Simulation summary

LDA predicts that MgTiO₃ (Cmcm) has a calculated min. direct gap of 2.084 eV. Experiment gives MgTiO3 (geikielite, R-3) a band gap of 3.7 eV.